Pd3Sb in P63/m by r²SCAN -> ρ_calc 11.14 g cm⁻³, cohesion energy 4.07 eV atom⁻¹, DOS at the Fermi level 0.519 per eV per atom
hexagonal Na3P by GGA-PBE -> ρ_calc 1.75 g cm⁻³, energy above the convex hull of competing phases -124 meV per atom, cohesion energy 2.04 eV atom⁻¹; vs observed: density 1.75 g/cm³ (X-ray density)
LiCrS2 in R-3m by r²SCAN -> ρ_calc 3.21 g cm⁻³, energy above the convex hull of competing phases 9 meV per atom, cohesion energy 4.03 eV atom⁻¹; vs observed: LiCrS2 (ordered NiAs type, P-3m1): density 3.26 g/cm³ (X-ray density, X-ray diffraction)
MgHf2TaN5 in Cm, no. 8 by r2SCAN+rVV10 -> ρ_calc 9.24 g cm⁻³, energy above the convex hull of competing phases 54 meV per atom, cohesion energy 6.90 eV atom⁻¹
CdCl2-type CdBr2 in R-3m, no. 166 by r2SCAN+D4 -> ρ_calc 5.14 g cm⁻³, energy above the convex hull of competing phases -110 meV per atom; vs observed: density 5.19 g/cm³ (298 K)
CsInO2 in I-42d, no. 122 by GGA-PBE -> ρ_calc 5.31 g cm⁻³, energy above the convex hull of competing phases -19 meV per atom, cohesion energy 3.78 eV atom⁻¹
BaBi2O4 in C2/m, no. 12 by r²SCAN -> ρ_calc 8.54 g cm⁻³, energy above the convex hull of competing phases 180 meV per atom, cohesion energy 4.22 eV atom⁻¹
rhombohedral BiAlO3 by r2SCAN+rVV10 -> ρ_calc 8.59 g cm⁻³, energy above the convex hull of competing phases 29 meV per atom, cohesion energy 5.29 eV atom⁻¹; vs observed: density 8.201 g/cm³ (perovskite, from unit-cell volume)
LiCrTi2O6 in I4_1/amd, no. 141 by r²SCAN -> ρ_calc 4.04 g cm⁻³, energy above the convex hull of competing phases 54 meV per atom, cohesion energy 6.07 eV atom⁻¹
Co3Be2P in P2_12_12_1, no. 19 by r²SCAN -> ρ_calc 6.64 g cm⁻³, energy above the convex hull of competing phases 111 meV per atom, cohesion energy 4.48 eV atom⁻¹, DOS at the Fermi level 0.32 per eV per atom
CaMgSi2O4(OH)4 in P1, no. 1 by r2SCAN+rVV10 -> ρ_calc 2.83 g cm⁻³, energy above the convex hull of competing phases 72 meV per atom, cohesion energy 5.22 eV atom⁻¹
BaRhB in P4/nmm, no. 129 by r2SCAN+rVV10 -> ρ_calc 5.63 g cm⁻³, cohesion energy 5.24 eV atom⁻¹, DOS at the Fermi level 0.462 per eV per atom
LaGdCoAlO6 in Pm, no. 6 by r2SCAN+U -> ρ_calc 7.39 g cm⁻³, energy above the convex hull of competing phases 19 meV per atom
YZr3Co8In4 in Pm-3m, no. 221 by r²SCAN -> ρ_calc 8.39 g cm⁻³, energy above the convex hull of competing phases 58 meV per atom, cohesion energy 4.55 eV atom⁻¹, DOS at the Fermi level 0.28 per eV per atom
LuSe2 in P4/nmm, no. 129 by r²SCAN -> ρ_calc 8.38 g cm⁻³, energy above the convex hull of competing phases 111 meV per atom, cohesion energy 4.76 eV atom⁻¹, DOS at the Fermi level 0.13 per eV per atom
RbNaPtC2 in P-3m1 by r2SCAN+rVV10 -> ρ_calc 4.81 g cm⁻³, energy above the convex hull of competing phases 98 meV per atom, cohesion energy 4.74 eV atom⁻¹
scheelite SrWO4 by GGA-PBE -> ρ_calc 6.10 g cm⁻³, energy above the convex hull of competing phases -138 meV per atom, cohesion energy 6.44 eV atom⁻¹; vs observed: density 6.35 g/cm³ (scheelite, calculated from X-ray cell)
Li2BaGeS4 in I-42m, no. 121 by GGA-PBEsol -> ρ_calc 3.35 g cm⁻³; vs observed: density 3.303 g/cm³ (tetragonal, calculated from X-ray cell)
AlSbO4 in P2_12_12, no. 18 by GGA-PBE -> ρ_calc 5.64 g cm⁻³, cohesion energy 5.10 eV atom⁻¹
La2SnTe3 in P-4m2, no. 115 by r²SCAN -> ρ_calc 6.71 g cm⁻³, energy above the convex hull of competing phases 59 meV per atom, cohesion energy 4.50 eV atom⁻¹, DOS at the Fermi level 0.05 per eV per atom
tetrataenite (FeNi) by GGA-PBE -> ρ_calc 8.40 g cm⁻³, energy above the convex hull of competing phases -7 meV per atom, cohesion energy 4.90 eV atom⁻¹, DOS at the Fermi level 0.62 per eV per atom; vs observed: FeNi (tetrataenite, P4/mmm): density 8.28 g/cm³
InCrO3 in Pnma by r²SCAN -> ρ_calc 6.81 g cm⁻³, energy above the convex hull of competing phases 44 meV per atom, cohesion energy 4.98 eV atom⁻¹
Rb3CoF6 in Fm-3m, no. 225, ISPIN = 1 by r2SCAN+U -> ρ_calc 4.07 g cm⁻³
BaLaFe2O6 in P4/mmm, no. 123 by r²SCAN -> ρ_calc 6.66 g cm⁻³, energy above the convex hull of competing phases 12 meV per atom, cohesion energy 5.75 eV atom⁻¹, DOS at the Fermi level 0.16 per eV per atom